Computed values

Crystal	Space group	Functional	Result
Cu5In	Cmmm	r2SCAN meta-GGA	mean Bader basin volume (Cu) 12.5 Å³; mean Bader basin volume (In) 15.8 Å³
Fe4Co8Ga3Si	R-3m	r2SCAN meta-GGA	mean Bader basin volume (Fe) 10.4 Å³; mean Bader basin volume (Co) 11.6 Å³; mean Bader basin volume (Ga) 11.5 Å³; mean Bader basin volume (Si) 11.7 Å³
Pd2AgAu3In3	P-62m	r2SCAN meta-GGA	mean Bader basin volume (Pd) 17.8 Å³; mean Bader basin volume (Ag) 16.2 Å³; mean Bader basin volume (Au) 20.4 Å³; mean Bader basin volume (In) 16.7 Å³
(H3O)Fe(AsF6)2F	Pnma	r²SCAN+U+rVV10	mean Bader basin volume (Fe) 9.9 Å³; mean Bader basin volume (H) 1.4 Å³; mean Bader basin volume (As) 5.0 Å³; mean Bader basin volume (O) 16.3 Å³; mean Bader basin volume (F) 14.2 Å³
La2Pd4Zn3	Cmce	r2SCAN meta-GGA	mean Bader basin volume (La) 21.2 Å³; mean Bader basin volume (Pd) 20.9 Å³; mean Bader basin volume (Zn) 14.7 Å³
VRh6Sn	P4/mmm	r2SCAN meta-GGA	mean Bader basin volume (V) 9.0 Å³; mean Bader basin volume (Rh) 15.1 Å³; mean Bader basin volume (Sn) 14.2 Å³
BaSr(SeO4)2	R-3	r2SCAN meta-GGA	mean Bader basin volume (Ba) 24.1 Å³; mean Bader basin volume (Sr) 17.8 Å³; mean Bader basin volume (Se) 8.3 Å³; mean Bader basin volume (O) 16.4 Å³
La3CuN	Pnma	r2SCAN meta-GGA	mean Bader basin volume (La) 25.7 Å³; mean Bader basin volume (Cu) 31.3 Å³; mean Bader basin volume (N) 15.7 Å³
Bi4MnFe3O12	P1	r²SCAN+U	mean Bader basin volume (Bi) 17.8 Å³; mean Bader basin volume (Mn) 7.9 Å³; mean Bader basin volume (Fe) 7.7 Å³; mean Bader basin volume (O) 12.4 Å³
Ca3As2	P-3m1	r²SCAN+rVV10	mean Bader basin volume (Ca) 15.5 Å³; mean Bader basin volume (As) 46.6 Å³
TlLu(CO3)2	C2/c	r2SCAN meta-GGA	mean Bader basin volume (Tl) 28.7 Å³; mean Bader basin volume (Lu) 12.1 Å³; mean Bader basin volume (C) 3.2 Å³; mean Bader basin volume (O) 15.5 Å³
Mg4Au5Sn	P4/mmm	r2SCAN meta-GGA	mean Bader basin volume (Mg) 5.7 Å³; mean Bader basin volume (Au) 28.0 Å³; mean Bader basin volume (Sn) 20.6 Å³
Mg2In12Sn5	C2/m	r2SCAN meta-GGA	mean Bader basin volume (Mg) 8.3 Å³; mean Bader basin volume (In) 28.5 Å³; mean Bader basin volume (Sn) 30.9 Å³
cubic Cu3B7O13Br boracite	-	r²SCAN+U	mean Bader basin volume (Cu) 10.2 Å³; mean Bader basin volume (B) 1.1 Å³; mean Bader basin volume (O) 11.1 Å³; mean Bader basin volume (Br) 30.2 Å³
Ti3NbMn	C2/m	r2SCAN meta-GGA	mean Bader basin volume (Ti) 14.2 Å³; mean Bader basin volume (Nb) 21.7 Å³; mean Bader basin volume (Mn) 17.3 Å³
Ag4Au3Sn	Immm	r2SCAN meta-GGA	mean Bader basin volume (Ag) 16.8 Å³; mean Bader basin volume (Au) 20.0 Å³; mean Bader basin volume (Sn) 18.5 Å³
Hf2Ti4Al3C3	C2/c	r2SCAN meta-GGA	mean Bader basin volume (Hf) 14.7 Å³; mean Bader basin volume (Ti) 9.8 Å³; mean Bader basin volume (Al) 22.0 Å³; mean Bader basin volume (C) 13.1 Å³
CaMgGa3	Cmcm	r2SCAN meta-GGA	mean Bader basin volume (Ca) 14.7 Å³; mean Bader basin volume (Mg) 8.1 Å³; mean Bader basin volume (Ga) 28.5 Å³
BaSrPd10	Pmmm	r2SCAN meta-GGA	mean Bader basin volume (Ba) 23.4 Å³; mean Bader basin volume (Sr) 17.9 Å³; mean Bader basin volume (Pd) 18.6 Å³
(NH4)2C4O4	P21/c	r²SCAN+rVV10	mean Bader basin volume (C) 7.5 Å³; mean Bader basin volume (H) 2.5 Å³; mean Bader basin volume (O) 17.2 Å³; mean Bader basin volume (N) 15.3 Å³
Au4ICl3	Cmm2	r²SCAN+rVV10	mean Bader basin volume (Au) 23.5 Å³; mean Bader basin volume (I) 38.1 Å³; mean Bader basin volume (Cl) 25.8 Å³
C4H10Cl2N2NiO2	P21/c	r²SCAN+rVV10	mean Bader basin volume (N) 18.9 Å³; mean Bader basin volume (H) 4.5 Å³; mean Bader basin volume (Ni) 9.1 Å³; mean Bader basin volume (C) 10.4 Å³; mean Bader basin volume (O) 16.4 Å³; mean Bader basin volume (Cl) 30.8 Å³
Ba3MgZn7	Cmcm	r2SCAN meta-GGA	mean Bader basin volume (Ba) 32.0 Å³; mean Bader basin volume (Mg) 10.0 Å³; mean Bader basin volume (Zn) 27.9 Å³
Ca2MgPt2Sn3	Cm	r2SCAN meta-GGA	mean Bader basin volume (Ca) 14.4 Å³; mean Bader basin volume (Mg) 7.4 Å³; mean Bader basin volume (Pt) 30.9 Å³; mean Bader basin volume (Sn) 27.3 Å³
Sc6Ru5Al7	P63/mcm	r2SCAN meta-GGA	mean Bader basin volume (Sc) 11.5 Å³; mean Bader basin volume (Ru) 31.4 Å³; mean Bader basin volume (Al) 10.7 Å³
LaGa3	C2/m	r2SCAN meta-GGA	mean Bader basin volume (La) 23.5 Å³; mean Bader basin volume (Ga) 20.9 Å³
Pt9Si2Sb	P4/mmm	r2SCAN meta-GGA	mean Bader basin volume (Pt) 16.4 Å³; mean Bader basin volume (Si) 10.7 Å³; mean Bader basin volume (Sb) 15.2 Å³
K2NaScBr6	P21/c	r²SCAN+rVV10	mean Bader basin volume (K) 21.7 Å³; mean Bader basin volume (Na) 9.3 Å³; mean Bader basin volume (Sc) 10.3 Å³; mean Bader basin volume (Br) 40.0 Å³
Ca4Te3I2	C2/m	r²SCAN+rVV10	mean Bader basin volume (Ca) 14.8 Å³; mean Bader basin volume (Te) 51.4 Å³; mean Bader basin volume (I) 51.7 Å³
BiScSe2	R-3m	r²SCAN+rVV10	mean Bader basin volume (Bi) 35.7 Å³; mean Bader basin volume (Sc) 10.4 Å³; mean Bader basin volume (Se) 31.4 Å³
NbMoTe4	C2/m	r²SCAN+rVV10	mean Bader basin volume (Nb) 15.3 Å³; mean Bader basin volume (Mo) 16.4 Å³; mean Bader basin volume (Te) 32.6 Å³
BiBO3	R3m	r2SCAN meta-GGA	mean Bader basin volume (Bi) 18.4 Å³; mean Bader basin volume (B) 1.6 Å³; mean Bader basin volume (O) 13.9 Å³